The (100) surface of In2TeS in Pmn21 (8.5 Å film) was studied in PBE, where its E_surf equals 0.33 J m-2.

Within r2SCAN, Al_Si in β-SiC (1 out of 27) (remark: doubtful: the moment doesn't fit the electron count, so bands are partly filled on this k-mesh) is found to have a net spin magnetic moment per cell of 0.778 μB and a largest local spin magnetic moment μ_spin of 0.047 μB.

Within PBEsol, neutral V_O (3-fold site) in Ge1 Hf1 O8 Si2 in C2 (supercell size: 24 atoms) is found to have a maximum host-atom displacement Δr_max of 0.699 Å.

ordered Sn0.5Ge0.5 in Imm2 was studied in LDA, where its density of electronic states g(E) within roughly 0.4 eV on either side of the Fermi level equals 0.076 states/eV per atom.

A nanosheet of S2 Se1 Sn2 Te1 was studied in LDA (remark: doubtful), where its work function Φ equals 5.05 eV.

Al5 As2 N2 P1 in R3m was studied in PBE, where its cell length a equals 3.640 Å and its lattice constant c equals 45.44 Å.

The (100) facet of ordered Hf0.5Zr0.5Se2 in I-4m2 (5.3 Å thin film) was studied in HSE06, where its IP equals 6.37 eV.

Within r2SCAN, neutral Si_Ge in ordered Ge1.5Si1.5N4 in R-3m (28-atom supercell, elemental reference states) is found to have a formation energy E_f of -2.60 eV.

Within PBEsol, the (100) facet of Ag1 Co1 Sn2 in Pmn21 (7.8 Å thin film) is found to have a work function Φ of 4.11 eV.

A nanosheet of Bi1 Sb1 Te3 was studied in HSE06 (remark: doubtful), where its electron affinity (EA) equals 4.26 eV.

The (11-20) surface of MgPbSeTe in R3m (8.5 Å film) was studied in HSE06@PBE, where its IP equals 5.43 eV.

A sheet of 3R-MoSSe in R3m (4 layers) was studied in rev-vdW-DF2 (remark: doubtful), where its electron affinity (EA) equals 3.83 eV.